DFT results

| compound | space group | method | remark | enthalpy of formation [eV/atom] |
|---|---|---|---|---|
| PbZn3TeSSe2 | Cm | MACE-MPA-0 (machine-learned potential) | - | -0.52 |
| Mo2 Si6 V1 | C222 | PET-OMat-S (machine-learned potential) | - | -0.47 |
| GaAl2SbP2 | Cm | DFT-HSE06 | doubtful: it includes the strain energy of another functional's geometry | -0.47 |
| ordered Mo0.5W1.5Ta | P4/mmm | DFT-HSE06 | doubtful: it includes the strain energy of another functional's geometry | -0.10 |
| Cu2ScInW4O16 | C2 | optB88-vdW | doubtful: it includes the strain energy of another functional's geometry | -2.24 |
| Ba1 Ca1 O1 S1 | P63mc | SevenNet-0 (machine-learned potential) | - | -2.36 |
| Hg2 Mg1 Te3 | Cmc21 | DFT-HSE06 | - | -0.52 |
| Cu2 Ga1 Pd1 | P4/mmm | DFT-r2SCAN | - | -0.29 |
| B5 C1 Zr6 | P4/mmm | SevenNet-l3i5 (machine-learned potential) | - | -0.46 |
| Cs2Cd2F4BrCl | I4mm | PBEsol+D3(BJ) | doubtful: it includes the strain energy of another functional's geometry | -2.09 |
| AgCuIn2S4 | I-4 | MACE-MPA-0 (machine-learned potential) | - | -0.46 |
| Cr1 N3 Y2 | C2/m | DFT-r2SCAN | - | -1.39 |
| Al1 In4 N4 P1 | Imm2 | DFT-r2SCAN | - | -0.27 |
| half-Heusler HfPtGe | - | DFT-PBEsol | - | -1.00 |
| FeCo3Cu2 | P2/m | optB86b-vdW | doubtful: it includes the strain energy of another functional's geometry | 0.14 |
| Br1 Ga1 I1 | C2/m | DFT (LDA) | - | -0.87 |
| As1 Li1 O1 Sr2 | P4/mmm | SevenNet-l3i5+D3(BJ) (machine-learned potential) | - | -1.74 |
| In1 O3 Sc1 | R3c | DFT-PBEsol | - | -2.62 |
| Ni4 Pd1 Sc1 | F-43m | SevenNet-0 (machine-learned potential) | - | -0.42 |
| Ag2 S4 Ti1 Zn1 | I-4 | MS0 | doubtful: it includes the strain energy of another functional's geometry | -0.70 |
| C2 Sb2 Ti3 V1 | P3m1 | r²SCAN+D3(BJ)+SOC | - | -0.74 |
| Al1 In3 O8 Zn2 | R-3m | DFT-PBEsol | - | -1.80 |
| ordered Si0.5Ge0.375Sn0.125 | Pm | DFT-r2SCAN | - | 0.08 |
| In2Ga2AsSb2P | Pm | DFT-r2SCAN | - | -0.26 |